| formula | case | theory | remark | relaxation volume ΔV_rel of the 0 charge state [Å^3] | formation energy sensitivity to equibiaxial tensile strain in the (001) plane for the defect with charge 0, ∂E_form/∂ε [meV/%] | formation energy change per unit tensile strain under [100] uniaxial stress, defect charge 0 [meV/%] |
|---|---|---|---|---|---|---|
| monoclinic hafnium oxide | pair made of Ti replacing Hf and Mg replacing Hf, global-minimum configuration found for each charge state | HSE | not checked against measurements | -5.6 | 141 | 31 |